A neutral Sc vacancy (site 7 of 7) in Sc14HfTi (space group Amm2) (32-atom cell, from the pure elements) was studied in DFT-PBEsol, where its E_f equals 2.22 eV.
The neutral Hg vacancy in rhombohedral F6 Hg1 Mn1 (space group R-3) (32-atom cell, chemical potentials of the pure elements) was studied in DFT-PBEsol, where its E_f equals 4.02 eV.